Calculated properties

Q: What does LAK on r²SCAN geometries give for an O atom (bonded to 3 In and 1 Zn; 2.49 Å from the defect) at an O vacancy with one H 4.2 Å away (charge -1; as H on metal; the missing O was bonded to 1 In and 2 Ga; the metals nearest to the vacant site are Zn at 1.7 Å, In at 1.8 Å, In at 2.3 Å, In at 2.4 Å and Ga at 3.5 Å) in amorphous 4:1:1 indium-gallium-zinc oxide (remark: such values missed their lab check; a learned potential made the glass; metals trap two of the electrons, and in HSE06 such forms are almost never as stable as charge +1)?
A: The oxygen-17 quadrupolar coupling C_Q is 1.74 MHz.